[LAK on r2SCAN geometries] In-Zn-O in the amorphous phase (In:Zn at. ratio 1:2), O atom (bonded to 3 In and 1 Zn; 2.65 Å from the defect) at an O vacancy holding one H (charge +1; as H on metal; the missing O was bonded to 1 In and 2 Zn; nearest metals Zn at 1.9 Å, In at 2.0 Å, Zn at 2.0 Å, In at 3.2 Å and Zn at 3.3 Å) (remark: such values missed their lab check; a learned potential made the glass): quadrupole coupling C_Q of ¹⁷O = 2.60 MHz
[one-shot HSE06 on r2SCAN+rVV10 orbitals and geometries] a free-standing (101) film of 8 cation layers cut from polar orthorhombic (Pca21) HfO2, polar axis c, with 1 × (O replaced by N on the positive face and O replaced by F on the negative face) per 36 Å² cell (remark: not checked against measurements; the k-mesh can miss a band edge): ionisation energy (polarization's positive face) = 7.11 eV, ionisation energy (polarization's negative face) = 7.84 eV, electron affinity (polarization's positive face) = 2.05 eV, electron affinity (polarization's negative face) = 2.78 eV, theoretical band gap (counting any surface states) = 5.06 eV
[rev-vdW-DF2//r2SCAN+rVV10] clean cobalt (0001) surface, reaction Mo(MeCp)(CO)2(NO) → C8H6MoNO3* + H* (by C-H scission; Mo(MeCp)(CO)2(NO) = dicarbonyl(methylcyclopentadienyl)(nitrosyl)molybdenum), 0.84 nm² periodic slab model (remark: r2SCAN+rVV10 missed its lab check on barriers; other bonds change too): activation barrier (from the adsorbed state) = 1.14 eV, transition-state energy (relative to the separated reactants) = -1.93 eV
[LAK on r2SCAN geometries] amorphous In-Ga-Zn oxide (In:Ga:Zn = 2:1:2), In atom (bonded to 4 O; 3.99 Å from the defect) at interstitial H (charge -1; as H on metal; nearest metals Zn at 1.6 Å, In at 2.0 Å, Zn at 2.8 Å, Zn at 3.5 Å and Zn at 3.6 Å) (remark: such values missed their lab check, which had only other elements; a learned potential made the glass; usually not the lowest form at this charge; the sign means little, as η is near 1): quadrupole coupling C_Q of ¹¹⁵In = 216 MHz